compound  system  theory  remark  Gibbs energy of the reactant complex relative to the separated reactants (25 °C) [kJ/mol]  Gibbs energy of the product complex relative to the separated reactants (25 °C) [kJ/mol]
the aqueous cleavage of the Si-H bond of SiH(SiH3)2-H (a cluster model of silicon) by F⁻  no further explicit waters, etchant at 1 mol/L  DLPNO-CCSD(T)/CBS//B3LYP-D4 plus ωB97M-V/SMD solvation  this method missed its lab check; with so few waters the separated reactants lie too high, so the etchant seems too reactive  16.8  63.9